Computed values

crystal & case & theory & remark & average interatomic distance in the bonds that stretch [Å] \\
\hline
Si(100)-(2×1)-H phase with all dimers doubly occupied as H–Si–Si–H & band of the antisymmetric C-H stretch of CH3 bonded to C (the lower in wavenumber of 2 such; 4 modes per cell) at the reacting site after the step Si-H* + Ir(acac)3 → Si-Ir(acac)2* + Hacac, cell area 1.2 nm² & DFT-PBEsol & the product may have lower forms & 1.103 \\